DFT-PBE gives ordered Zn0.5Mg0.5Se0.5Te0.5 [P3m1] a lattice parameter a of 4.304 Å and a length of lattice vector c of 7.140 Å. MACE-MPA-0 (machine-learned potential) gives the (11-20) surface of Ga3PAsSb [P3m1] (6.1 Å film) a γ_surf of 0.49 J m⁻². DFT-PBEsol gives a (100)-oriented film of ordered Hf0.5Ti0.5Ge0.5Si1.5 (~9 Å thick, indexed on the ordered crystal's axes, outermost Ge replaced by Sn) a work function of 4.11 eV. DFT (LDA) predicts that Sn substituting for In in Pd8In2Se [P4/mmm] (12.5% Sn) has a lattice parameter a of 3.967 Å, a length of lattice vector c of 10.86 Å, an average distance from the dopant site to its 12 nearest neighbors of 2.786 Å and an atomic volume change ΔΩ/Ω_0 of 0.082 %. HSE06@PBE gives a 2D slab of PbSnO2 [P2_1/m] (layer number N = 1) a calculated band gap of 3.40 eV. MACE-MPA-0 (machine-learned potential) gives a 2D slab of SnGeBiSb3Se8 a ΔE_mix vs. isostructural 2D SnGeBi4Se8 and 2D SnGeSb4Se8 of 0.341 meV atom⁻¹. PBE+D3(BJ) predicts that Cd substituting for Ga (next to 1 Ga and 3 Se) in In2Ga2SSe3 [P3m1] (25% Cd) (remark: doubtful) has a total magnetic moment per cell of 0.156 Bohr magnetons and a largest single-site spin moment (m_max) of 0.057 Bohr magnetons. DFT-PBE gives Ta3Hf5Si8 [Pmm2] a calculated band gap of 0.00 eV. DFT-PBEsol predicts that the NaZn2Ga2(100) surface [I4/mmm] (4.0 Å thin film) has a work function of 3.50 eV. DFT-PBEsol predicts that a Se substitutional on N (SeN) in Ca4In2N [I4_1/amd] (1 of 4 replaced) has a lattice parameter a of 4.954 Å, a length of lattice vector c of 29.11 Å, an average distance from the dopant site to its 6 nearest neighbors of 2.744 Å and an atomic volume change ΔΩ/Ω_0 of 5.638 %. MACE-MPA-0+D3(BJ) (machine-learned potential) predicts that a neutral In-site vacancy (VIn) (site 3 of 3) in ordered In0.75Ga0.25Te0.5Se0.5 [P3m1] (32-atom supercell, referenced to the pure elements) has a ΔE_f of 1.97 eV. r2SCAN+D4 gives a neutral S-on-Se antisite defect (SSe) (site 3 of 3) in ordered InSe0.75S0.25 [P3m1] (32-atom supercell, referenced to the pure elements) (remark: doubtful: it includes the strain energy of another functional's geometry) a ΔE_f of -0.17 eV.